Computed values

formula & space group & functional & highest spin magnetic moment among all atomic sites [Bohr magnetons] \\
\hline
intermetallic Zr$_{5}$NiPb$_{3}$ & No. 193 & GGA-PBE & 0.000 \\